rhombohedral In<sub>2</sub>P<sub>2</sub>Yb in R-3m by r2SCAN meta-GGA → absorptance averaged over the solar spectrum in the opaque limit 65 %, visible light transmittance of a 10 nm film 49 %, spectral extent of optical hyperbolicity 0.00 eV, mean imaginary dielectric constant ε₂ due to interband transitions at wavelengths of 800 to 2500 nm 8.4
hexagonal CTeY<sub>2</sub> in P6<sub>3</sub>/mmc by r2SCAN meta-GGA → absorptance averaged over the solar spectrum in the opaque limit 65 %, visible light transmittance of a 10 nm film 36 %, spectral extent of optical hyperbolicity 0.00 eV, mean imaginary dielectric constant ε₂ due to interband transitions at wavelengths of 800 to 2500 nm 4.7
monoclinic AgAuSe in P2<sub>1</sub> by r2SCAN+rVV10 → absorptance averaged over the solar spectrum in the opaque limit 64 %, visible light transmittance of a 10 nm film 45 %, spectral extent of optical hyperbolicity 0.00 eV, mean imaginary dielectric constant ε₂ due to interband transitions at wavelengths of 800 to 2500 nm 5.7
CuPt-ordered In2SbAs in R3m by r2SCAN+rVV10 → absorptance averaged over the solar spectrum in the opaque limit 62 %, visible light transmittance of a 10 nm film 35 %, spectral extent of optical hyperbolicity 0.00 eV, mean imaginary dielectric constant ε₂ due to interband transitions at wavelengths of 800 to 2500 nm 2.8
Ag4SO4 in I-42m by r2SCAN meta-GGA → absorptance averaged over the solar spectrum in the opaque limit 66 %, visible light transmittance of a 10 nm film 95 %, spectral extent of optical hyperbolicity 1.76 eV, mean imaginary dielectric constant ε₂ due to interband transitions at wavelengths of 800 to 2500 nm 0.97
orthorhombic BiS<sub>4</sub>SbTl<sub>2</sub> in Imma by r2SCAN+rVV10 → absorptance averaged over the solar spectrum in the opaque limit 54 %, visible light transmittance of a 10 nm film 22 %, spectral extent of optical hyperbolicity 0.00 eV, mean imaginary dielectric constant ε₂ due to interband transitions at wavelengths of 800 to 2500 nm 4.4
Ti3Ni4Ge2Si2 in Immm by r2SCAN meta-GGA → absorptance averaged over the solar spectrum in the opaque limit 46 %, visible light transmittance of a 10 nm film 22 %, spectral extent of optical hyperbolicity 0.00 eV, mean imaginary dielectric constant ε₂ due to interband transitions at wavelengths of 800 to 2500 nm 34
hexagonal BaCuP in P-6m2 by r2SCAN meta-GGA → absorptance averaged over the solar spectrum in the opaque limit 63 %, visible light transmittance of a 10 nm film 33 %, spectral extent of optical hyperbolicity 0.00 eV, mean imaginary dielectric constant ε₂ due to interband transitions at wavelengths of 800 to 2500 nm 0.82